{"formula": "V2W5C2N5", "sg": "P3m1", "xc": "GGA-PBEsol", "DOS near E_F (about ±0.4 eV) [states/eV per atom]": 0.321}
{"formula": "ZrTi4Se10", "sg": "P-3m1", "case": "neutral Se interstitial, 45-atom cell", "xc": "DFT-LDA", "DOS near E_F (about ±0.4 eV) [states/eV per atom]": 0.389}
{"formula": "SrMgIrGe2", "sg": "I-4m2, tetragonal", "case": "Si_Ge, 1 of 10 replaced", "xc": "GGA-PBEsol", "DOS near E_F (about ±0.4 eV) [states/eV per atom]": 0.557}
{"formula": "Sc3Fe4Ge2Si2", "sg": "Immm", "case": "Er substituting for Sc (13-fold site), 16.7% Er", "xc": "GGA-PBEsol", "remark": "not the ground state", "DOS near E_F (about ±0.4 eV) [states/eV per atom]": 1.071, "spin polarization ratio near the Fermi energy [%]": -44.84, "net spin magnetization integrated over the cell [μB]": 14.22, "maximum local spin moment [μB]": 2.634}
{"formula": "Mn2FeNi", "sg": "I-4m2", "case": "W substituting for Mn (site 1 of 2), 1 in 16", "xc": "GGA-PBEsol", "remark": "doubtful: it relaxed to a cell whose proportions differ from the given one's by over 8%", "DOS near E_F (about ±0.4 eV) [states/eV per atom]": 1.058, "spin polarization ratio near the Fermi energy [%]": 2.70, "net spin magnetization integrated over the cell [μB]": 13.53, "maximum local spin moment [μB]": 2.159}
{"formula": "Rh4CuAl3", "sg": "Pmmm, orthorhombic", "xc": "HSE06 hybrid DFT", "DOS near E_F (about ±0.4 eV) [states/eV per atom]": 0.290}
{"formula": "C15 TiCo2", "case": "Ge_Co, 1 of 16 replaced", "xc": "r2SCAN meta-GGA", "DOS near E_F (about ±0.4 eV) [states/eV per atom]": 1.290}
{"formula": "MnAl12", "sg": "Im-3", "case": "Au substituting for Al, 2.08% Au", "xc": "SCAN+rVV10", "DOS near E_F (about ±0.4 eV) [states/eV per atom]": 0.298}
{"formula": "MgPt2Ga", "sg": "I4/mmm, tetragonal", "case": "Li_Mg, 1 of 8 replaced", "xc": "GGA-PBEsol", "DOS near E_F (about ±0.4 eV) [states/eV per atom]": 0.228}
{"formula": "CrIr2Rh", "sg": "P4/mmm, tetragonal", "xc": "r²SCAN+rVV10", "DOS near E_F (about ±0.4 eV) [states/eV per atom]": 0.764, "spin polarization ratio near the Fermi energy [%]": 32.70, "maximum local spin moment [μB]": 2.394}
{"formula": "La2Pd3RuGe4", "sg": "P-4m2, tetragonal", "case": "neutral V_Ge (site 1 of 3), calculated in a cell of 30 atoms", "xc": "HSE06 hybrid DFT", "DOS near E_F (about ±0.4 eV) [states/eV per atom]": 0.379}
{"formula": "HfTi5N5", "sg": "P-1, triclinic", "case": "C_N (site 1 of 3), 1 of 15 replaced", "xc": "GAM", "DOS near E_F (about ±0.4 eV) [states/eV per atom]": 0.476}
{"formula": "Sc5PtAu4", "sg": "P4/mmm, tetragonal", "case": "Mg_Sc (site 2 of 3), 1 of 20 replaced", "xc": "r²SCAN+SOC", "DOS near E_F (about ±0.4 eV) [states/eV per atom]": 0.656}
{"formula": "ordered Hf3.5Zr0.5V3Fe3W2", "sg": "R3m, rhombohedral", "xc": "r2SCAN meta-GGA", "DOS near E_F (about ±0.4 eV) [states/eV per atom]": 0.977, "spin polarization ratio near the Fermi energy [%]": 16.20, "maximum local spin moment [μB]": 2.389, "mixing enthalpy with respect to R-3m Zr4V3Fe3W2 and R-3m Hf4V3Fe3W2 [meV per atom]": -0.471}
{"formula": "Ba5V5O14", "sg": "P-3m1, trigonal", "case": "Lu_Ba (9-fold site), 1 of 5 replaced", "xc": "GGA-PBEsol", "DOS near E_F (about ±0.4 eV) [states/eV per atom]": 0.388, "spin polarization ratio near the Fermi energy [%]": 39.51, "net spin magnetization integrated over the cell [μB]": 5.382, "maximum local spin moment [μB]": 1.551}
{"formula": "CuAgV2O6", "sg": "Immm", "xc": "r2SCAN meta-GGA", "DOS near E_F (about ±0.4 eV) [states/eV per atom]": 0.354}
{"formula": "Ag4Zn", "sg": "C2/m, monoclinic", "case": "Au_Ag (next to 8 Ag and 4 Zn), 1 of 28 replaced", "xc": "r2SCAN meta-GGA", "DOS near E_F (about ±0.4 eV) [states/eV per atom]": 0.250}
{"formula": "Co2AuSn", "sg": "Pmmm", "case": "In substituting for Au, under +1% of biaxial strain in the (100) plane ({110} on the underlying tetragonal axes), 25% In", "xc": "HISS", "remark": "doubtful: it relaxed to a cell whose proportions differ from the given one's by over 8%", "DOS near E_F (about ±0.4 eV) [states/eV per atom]": 0.262, "spin polarization ratio near the Fermi energy [%]": -18.10, "net spin magnetization integrated over the cell [μB]": 15.1, "maximum local spin moment [μB]": 1.967}
{"formula": "GaAl3N3Sb", "case": "neutral Al vacancy (site 3 of 3) in a sheet, 32-atom cell", "xc": "GGA-PBEsol", "DOS near E_F (about ±0.4 eV) [states/eV per atom]": 0.289}
{"formula": "Ti6ZnGa", "sg": "Pm-3, cubic", "case": "Ge_Ga, 1 of 4 replaced", "xc": "r2SCAN meta-GGA", "DOS near E_F (about ±0.4 eV) [states/eV per atom]": 1.105}
{"formula": "BaRh2P2", "sg": "I4/mmm", "xc": "rev-vdW-DF2", "DOS near E_F (about ±0.4 eV) [states/eV per atom]": 0.683}
{"formula": "V4C2PS", "sg": "P-6m2, hexagonal", "case": "N_C, 1 of 8 replaced", "xc": "r²SCAN+D3(BJ)-ATM", "DOS near E_F (about ±0.4 eV) [states/eV per atom]": 0.602}
{"formula": "Nb2PtNi", "sg": "P4/mmm, tetragonal", "case": "neutral Pt_Nb, calculated in a cell of 32 atoms", "xc": "GGA-PBEsol", "DOS near E_F (about ±0.4 eV) [states/eV per atom]": 0.745}
{"formula": "Ta2W2Ru", "sg": "I4/mmm, tetragonal", "case": "Fe_Ru, 1 of 5 replaced", "xc": "HSE06 hybrid DFT", "DOS near E_F (about ±0.4 eV) [states/eV per atom]": 0.295, "spin polarization ratio near the Fermi energy [%]": 3.84, "net spin magnetization integrated over the cell [μB]": 1.949, "maximum local spin moment [μB]": 2.632}
{"formula": "YAg9Bi2", "sg": "P-1, triclinic", "case": "neutral V_Bi, calculated in a cell of 36 atoms", "xc": "GGA-PBEsol", "DOS near E_F (about ±0.4 eV) [states/eV per atom]": 0.421}
{"formula": "Pt8Sb", "sg": "I4/mmm, tetragonal", "xc": "r2SCAN meta-GGA", "DOS near E_F (about ±0.4 eV) [states/eV per atom]": 0.911}
{"formula": "RuRhAl2", "sg": "P4/mmm", "xc": "r2SCAN meta-GGA", "DOS near E_F (about ±0.4 eV) [states/eV per atom]": 0.406, "Voigt–Reuss–Hill shear modulus [GPa]": 125.3, "VRH Young's modulus [GPa]": 315.4, "Poisson's ratio (Voigt–Reuss–Hill average)": 0.258, "longitudinal sound velocity v_l (polycrystalline) [km s⁻¹]": 6.889, "aggregate shear-wave velocity V_S [km s⁻¹]": 3.932}
{"formula": "Mg8LaZn4", "sg": "I4/mmm, tetragonal", "xc": "HSE12s", "remark": "doubtful", "DOS near E_F (about ±0.4 eV) [states/eV per atom]": 0.300}
{"formula": "Mg3PtGa3Ge2", "sg": "P-62m, hexagonal", "case": "As_Ge, 8.33% As doping", "xc": "HSE06 hybrid DFT", "remark": "doubtful", "DOS near E_F (about ±0.4 eV) [states/eV per atom]": 0.164}
{"formula": "Ti3AgS6", "sg": "P-31c, trigonal", "case": "neutral Ti_i, calculated in a cell of 40 atoms", "xc": "HSE06 hybrid DFT", "DOS near E_F (about ±0.4 eV) [states/eV per atom]": 0.408}
{"formula": "ordered Ga1.5Al0.5NSb", "sg": "P1, triclinic", "case": "neutral V_N (site 2 of 4), calculated in a cell of 32 atoms", "xc": "r2SCAN meta-GGA", "DOS near E_F (about ±0.4 eV) [states/eV per atom]": 0.191}
{"formula": "Zr3Ni2Si4", "sg": "C2/m, monoclinic", "case": "neutral V_Si (4-fold site), calculated in a cell of 27 atoms", "xc": "GGA-PBEsol", "DOS near E_F (about ±0.4 eV) [states/eV per atom]": 0.491}